Simulation summary

DFT (PBE) gives a sheet of ordered GaTe0.5Se0.5 a lattice constant a of 3.980 Å, a mean distance to the nearest neighbour of 2.540 Å, a height between the outermost atoms of 4.922 Å, a shortest distance from Te to its first shell of neighbours of 2.660 Å and a longest distance from Te to its first shell of neighbours of 2.660 Å.